Calculated properties

When La4SeO3 (#221) is calculated with LDA, the DOS near EF (about ±0.4 eV) is 0.499 states/eV per atom, the G_VRH is 60.88 GPa, the VRH Young's modulus is 155.7 GPa, the highest zone-center phonon frequency of the computed cell is 325.1 cm^-1, the mixing energy relative to LaSe and LaO in the Fm-3m structure is 371.6 meV per atom and the polycrystalline Poisson's ratio ν (Hill average) is 0.279.

We ran r²SCAN on BeCdSnSiP4 (#82) and found that its ΔHf is -0.24 eV per atom.

We ran GGA-PBEsol on CaMgRh2O2 (Fmmm) and found that its DOS near EF (about ±0.4 eV) is 0.690 states/eV per atom.

When Mg3Hf2TiIr3Al3 (#44) (+1.5% equibiaxial strain in (001)) is calculated with r²SCAN, the longest center-to-vertex distance in the Al coordination polyhedron is 3.245 angstrom and the out-of-plane strain normal to (001) is -1.797 %.

When CaMgSbI (R-3m) is calculated with rVV10, the lowest optical-branch frequency at the BZ center (negative for an imaginary mode) is 35.72 cm^-1.

When ZnHfF6 (#148) is calculated with GGA-PBEsol (remark: doubtful), the harmonic mean of the directional hole effective masses is 1.231 m_0.

When Ba2MgSi (#38) is calculated with SevenNet-0 (machine-learned potential) (remark: without LO-TO splitting), the highest-frequency Γ mode without LO–TO splitting is 229 cm^-1.

We ran r²SCAN+D3(BJ) on Ti2SiPTe2 (P-4m2) and found that its atomic volume is 19.9 Å^3/atom.